- Li2AlGaSe4 (C2, no. 5): evGW0@r²SCAN calculated E_gap 4.42 eV